Task: estimate the r2SCAN result for tetragonal Hf-Co-Ga compound HfCoGa5 (P4/mmm, no. 123).
Answer: Hf 5d PDOS per atom integrated over occupied states 3.3, occupied Hf 5d band center relative to the Fermi level -3.33 eV, Co 3d PDOS per atom integrated over occupied states 8.0, occupied Co 3d band center relative to the Fermi level -2.06 eV, Ga 4s PDOS per atom integrated over occupied states 1.0 and occupied Ga 4s band center relative to the Fermi level -7.24 eV

Q: What does r2SCAN give for tetragonal Sr-La-Y-Co compound SrLa2YCo (P4/mmm, no. 123)?
A: The Co 3d PDOS per atom integrated over occupied states is 7.9 and the occupied Co 3d band center relative to the Fermi level is -1.79 eV.

Q: What does r2SCAN give for tetragonal V-Ru-Pt compound V5Ru4Pt (P4/mmm, no. 123)?
A: The V 3d PDOS per atom integrated over occupied states is 3.8, the occupied V 3d band center relative to the Fermi level is -2.54 eV, the Ru 4d PDOS per atom integrated over occupied states is 7.3, the occupied Ru 4d band center relative to the Fermi level is -3.49 eV, the Pt 5d PDOS per atom integrated over occupied states is 8.9 and the occupied Pt 5d band center relative to the Fermi level is -4.06 eV.

Task: estimate the r2SCAN result for Ba4Pt3 (I-43d).
Answer: Ba 5p PDOS per atom integrated over occupied states 6.0, occupied Ba 5p band center relative to the Fermi level -13.92 eV, Pt 5d PDOS per atom integrated over occupied states 9.5 and occupied Pt 5d band center relative to the Fermi level -2.65 eV

Task: estimate the r2SCAN+rVV10 result for In2GaAs3 (I-4m2).
Answer: In 5s PDOS per atom integrated over occupied states 1.0, occupied In 5s band centre relative to the VBM -5.97 eV, In 5p PDOS per atom integrated over occupied states 1.7, Ga 4s PDOS per atom integrated over occupied states 1.1, occupied Ga 4s band centre relative to the VBM -6.94 eV and Ga 4p PDOS per atom integrated over occupied states 1.8

Task: estimate the r2SCAN result for cubic Zr-Pt-Sn compound ZrPtSn (F-43m, no. 216).
Answer: Sn 5p PDOS per atom integrated over occupied states 3.0 and occupied Sn 5p band centre relative to the VBM -2.63 eV

Q: What does r2SCAN give for tetragonal barium rhodium arsenide (BaRh4As2) (P4_2/mnm, no. 136)?
A: The Ba 5p PDOS per atom integrated over occupied states is 5.9, the occupied Ba 5p band center relative to the Fermi level is -12.92 eV, the Rh 4d PDOS per atom integrated over occupied states is 8.3, the occupied Rh 4d band center relative to the Fermi level is -2.53 eV, the As 4s PDOS per atom integrated over occupied states is 1.6 and the occupied As 4s band center relative to the Fermi level is -11.89 eV.

Q: What does r2SCAN+U give for orthorhombic LiCoAsO4 (Pnma, no. 62)?
A: The Co 3d PDOS per atom integrated over occupied states is 7.2, the occupied Co 3d band centre relative to the VBM is -2.56 eV, the As 4s PDOS per atom integrated over occupied states is 0.5, the occupied As 4s band centre relative to the VBM is -9.34 eV, the As 4p PDOS per atom integrated over occupied states is 1.2 and the occupied As 4p band centre relative to the VBM is -5.77 eV.

Q: What does r2SCAN give for monoclinic zirconium titanium nickel arsenide (ZrTi2Ni4As4) (Pm, no. 6)?
A: The As 4s PDOS per atom integrated over occupied states is 1.6, the occupied As 4s band center relative to the Fermi level is -12.29 eV, the As 4p PDOS per atom integrated over occupied states is 3.9 and the occupied As 4p band center relative to the Fermi level is -4.49 eV.

Q: What does r2SCAN give for tetragonal Sc-Au compound Sc2Au3 (I4/mmm, no. 139)?
A: The Sc 3d PDOS per atom integrated over occupied states is 1.9, the occupied Sc 3d band center relative to the Fermi level is -2.55 eV, the Au 5d PDOS per atom integrated over occupied states is 9.6 and the occupied Au 5d band center relative to the Fermi level is -5.04 eV.

Task: estimate the r2SCAN+rVV10 result for monoclinic K2TcI2Cl4 (C2/m, no. 12).
Answer: K 3p PDOS per atom integrated over occupied states 6.0, occupied K 3p band centre relative to the VBM -12.38 eV, Tc 4d PDOS per atom integrated over occupied states 5.3, occupied Tc 4d band centre relative to the VBM -2.82 eV, I 5p PDOS per atom integrated over occupied states 5.3 and occupied I 5p band centre relative to the VBM -1.04 eV

Task: estimate the r2SCAN result for tetragonal CuMnOSe (P4/nmm, no. 129).
Answer: Se 4p PDOS per atom integrated over occupied states 5.1 and occupied Se 4p band centre relative to the VBM -3.73 eV

Task: estimate the r2SCAN result for orthorhombic NpBPO (Pmc2_1, no. 26).
Answer: Np 6d PDOS per atom integrated over occupied states 1.7, occupied Np 6d band center relative to the Fermi level -3.42 eV, Np 5f PDOS per atom integrated over occupied states 4.2, occupied Np 5f band center relative to the Fermi level -0.94 eV, B 2p PDOS per atom integrated over occupied states 1.8 and occupied B 2p band center relative to the Fermi level -5.62 eV

Q: What does r2SCAN give for orthorhombic Zr-Ti-In compound Zr5TiIn6 (Immm, no. 71)?
A: The In 5p PDOS per atom integrated over occupied states is 2.3 and the occupied In 5p band center relative to the Fermi level is -2.84 eV.

Task: estimate the r2SCAN result for Sc2OsTl (P4/mmm).
Answer: Tl 6p PDOS per atom integrated over occupied states 2.4 and occupied Tl 6p band center relative to the Fermi level -2.58 eV

Q: What does r2SCAN give for monoclinic calcium lanthanum plutonium nitride (Ca3La2PuN6) (C2/m, no. 12)?
A: The Pu 5f PDOS per atom integrated over occupied states is 4.9, the occupied Pu 5f band centre relative to the VBM is -1.65 eV, the N 2p PDOS per atom integrated over occupied states is 4.1 and the occupied N 2p band centre relative to the VBM is -1.98 eV.